{"formula": "am-InGaZnO4", "case": "Zn atom (bonded to 4 O; 3.26 Å from the defect) at interstitial H (charge -1; as H on metal; nearest metals Ga at 1.6 Å, Ga at 2.1 Å, Zn at 3.3 Å, In at 3.3 Å and Ga at 3.3 Å)", "xc": "r2SCAN", "remark": "not checked against measurements; a learned potential made the glass; usually not the lowest form at this charge; without the cell's charged background, about 0.2 eV higher per unit of positive charge; with the core hole its sign may differ", "initial-state Zn 1s binding-energy shift (relative to its element's mean in the defect-free film) [eV]": -0.29, "initial-state Zn 1s binding-energy shift (relative to the same atom without the defect) [eV]": -0.04}